Computed values

Calculations on a C–La defect pair (C_O–La_Hf) in monoclinic HfO₂ (on O bonded to 4 Hf at 2.20 Å on average, magnetization 1 μB per cell at charge -2 and 0 μB per cell at charge -3, not the lowest-energy form at charge -3) with DFT-r2SCAN (remark: the pair isn't bound at some charges; the host also self-traps holes; such barriers missed their lab check, and real ones can be far lower) yield a classical capture barrier from the configuration-coordinate curves (hole capture at charge -3) of 1.59 eV and a Marcus capture barrier (hole capture at charge -3) of 1.51 eV.